* wurtzite Al0.67Sc0.33N(0001) film sandwiched between two Pt(111) electrodes under short-circuit boundary conditions, t = 8 cation planes, chain-ordered alloy with zigzag chains of the less abundant cation, fcc Pt lattice-matched to the film by strain, abrupt single-domain model, 1 ML Mo replacing the outermost electrode plane at the top interface, P away from the top interface: LDA on r2SCAN+rVV10 geometries (remark: not checked against measurements; an electrode reconstructed) electric field across the film thickness (negative when opposing the polarisation) 7.7 MV/cm